Calculated properties

At the r2SCAN+rVV10 level, a ferroelectric orthorhombic (Pca2_1) ZrO2 (001) film sandwiched between short-circuited NiO2-terminated LaNiO3(001) electrodes (8 cation planes thick, cubic perovskite LaNiO3 strained to fit the film, abrupt single-domain model, polarization counted from cubic fluorite, planes counted from the interface that the polarization points away from) (remark: not checked against measurements; the electrode is strained by up to 5.7%; an electrode reconstructed) shows an average cation charge from Bader analysis in cation layer 1 of 2.67 e, an average cation charge from Bader analysis in cation layer 2 of 2.69 e, an average cation charge from Bader analysis in cation layer 3 of 2.68 e, an average cation charge from Bader analysis in cation layer 4 of 2.68 e, an average cation charge from Bader analysis in cation layer 5 of 2.68 e and an average cation charge from Bader analysis in cation layer 6 of 2.69 e.

At the r2SCAN+rVV10 level, a RuAl(001)/BaTiO3(001)/RuAl(001) capacitor (P4mm film, Ru-terminated electrodes) under short-circuit boundary conditions (16 cation planes thick, ending in TiO2 below and BaO above, CsCl-type RuAl strained to fit the film, abrupt single-domain model, polarized toward the top interface, planes counted from the interface that the polarization points away from) (remark: not checked against measurements; the electrode is strained by up to 5.9%) shows an average cation charge from Bader analysis in cation layer 1 of 2.12 e, an average cation charge from Bader analysis in cation layer 2 of 1.57 e, an average cation charge from Bader analysis in cation layer 3 of 2.30 e, an average cation charge from Bader analysis in cation layer 4 of 1.56 e, an average cation charge from Bader analysis in cation layer 5 of 2.30 e and an average cation charge from Bader analysis in cation layer 6 of 1.56 e.

According to r2SCAN+rVV10, the W/o-Hf0.5Zr0.5O2/W stack in short circuit ((001)-oriented Pca2_1 film, (110)-oriented metal) (6 cation planes thick, ordered alloy, bcc W strained to fit the film, abrupt single-domain model, polarization counted from cubic fluorite, planes counted from the interface that the polarization points away from) (remark: not checked against measurements) has an average cation charge from Bader analysis in cation layer 1 of 2.45 e, an average cation charge from Bader analysis in cation layer 2 of 2.67 e, an average cation charge from Bader analysis in cation layer 3 of 2.67 e, an average cation charge from Bader analysis in cation layer 4 of 2.67 e, an average cation charge from Bader analysis in cation layer 5 of 2.66 e and an average cation charge from Bader analysis in cation layer 6 of 2.28 e.

At the r2SCAN+rVV10 level, a capacitor at V = 0 (film: wurtzite GaN (0001), both electrodes: RuO2 (101) with O termination) (8 cation planes thick, rutile RuO2 strained to fit the film, single domain, planes counted from the interface that the polarization points away from) (remark: not checked against measurements; the electrode is strained by up to 5.2%; an electrode reconstructed; an interface reacted) shows an average cation charge from Bader analysis in cation layer 1 of 1.67 e, an average cation charge from Bader analysis in cation layer 2 of 1.62 e, an average cation charge from Bader analysis in cation layer 3 of 1.62 e, an average cation charge from Bader analysis in cation layer 4 of 1.62 e, an average cation charge from Bader analysis in cation layer 5 of 1.62 e and an average cation charge from Bader analysis in cation layer 6 of 1.62 e.